Computed values

## a-Si₃N₄ slab terminated by NH₂ (4.3 nm⁻²) and NH (4.3 nm⁻²), reaction N-H* + MoCl5 → N-MoCl4* + HCl at a full inhibitor layer of CF3COOH (bound by CF3COOH + NH2* → C2O2F3* + NH3; 3.4 per nm²), less one molecule per cell,, 1.16 nm² cell
rev-vdW-DF2//r2SCAN+rVV10 results
remark: not checked against measurements; its edge-sharing tetrahedra may be unusually reactive; one patch of a glass that a learned potential made; the slab has a lower form
ETS − E(separated reactants): 0.38 eV
ΔE‡ (from the adsorbed state): 1.26 eV
ΔETS, inhibited minus uninhibited surface, each at its best site: 1.22 eV
energy change of reaction from isolated reactants to adsorbed products: 0.18 eV
reaction energy from the separated reactants to the separated products: 0.17 eV

## Ru(0001) (clean surface), reaction Hf(NEtMe)4 → Hf(NEtMe)3* + NEtMe* (Hf(NEtMe)4 = tetrakis(ethylmethylamido)hafnium) at a full inhibitor layer of butanal (bound by butanal → C4H7O* + ½ H2; 3.8 per nm²), 1.57 nm² cell
optB88-vdW//r2SCAN+rVV10 results
remark: not checked against measurements; from a constrained structure, not a true saddle; the inhibitors move aside, over an unknown barrier
ETS − E(separated reactants): 1.62 eV
ΔE‡ (from the adsorbed state): 2.66 eV
ΔETS, inhibited minus uninhibited surface, each at its best site: 3.93 eV